DFT results

crystal, symmetry, system, theory, result
Al2Fe3Si3, P-1, "Re_Fe defect (8-fold site), 1 in 18", LDA, theoretical gap between filled and empty levels 0.000 eV
ordered PbS0.25Se0.75(010), C2/m, 4.3 Å film, HISS, ionization potential 5.40 eV